1. silicon-I, point defect Auᵢ, charge 0, spin 1/2, about Td symmetry, nucleus: Si with 4 Si at 2.36 Å, 4.7 Å from the atom with the most spin, mean of 4 alike: PBEsol on HSE06 geometries (remark: this charge is never the stable one; probably depends on the cell's size; the isotropic part lacks core polarization) isotropic ²⁹Si hyperfine coupling a -23.3 MHz, axial ²⁹Si hyperfine coupling b (A∥ = a + 2b) -0.23 MHz
2. β-silicon nitride, C_Si–O_N pair, charge 0, spin 1/2, on the N site with 3 Si at a mean 1.73 Å, about Cs symmetry, nucleus: Si with 4 N at 1.72 to 1.77 Å, 2.79 Å from the atom with the most spin, mean of 2 alike: DD-PBE0 on HSE06 geometries (remark: the isotropic part lacks core polarization) isotropic ²⁹Si hyperfine coupling a -3.80 MHz, axial ²⁹Si hyperfine coupling b (A∥ = a + 2b) -1.25 MHz
3. 4H-SiC (P63mc), vacancy of Si next to interstitial O, 4H polytype, charge -1, spin 1/2, on the hexagonal site of Si, about Cs symmetry, nucleus: Si with 4 C at 1.82 to 1.89 Å, 1.82 Å from the atom with the most spin, mean of 2 alike: DD-PBE0 on HSE06 geometries (remark: the isotropic part lacks core polarization) isotropic ²⁹Si hyperfine coupling a 28.7 MHz, axial ²⁹Si hyperfine coupling b (A∥ = a + 2b) 0.64 MHz
4. alpha-quartz SiO2 (P3221), C on Si's site next to Ge on Si's site, charge +1, spin 1/2, about C1 symmetry, nucleus: Si with 4 O at 1.61 Å, 4.12 Å from the atom with the most spin: HSE06 (remark: the isotropic part lacks core polarization) isotropic ²⁹Si hyperfine coupling a -0.71 MHz, axial ²⁹Si hyperfine coupling b (A∥ = a + 2b) -0.33 MHz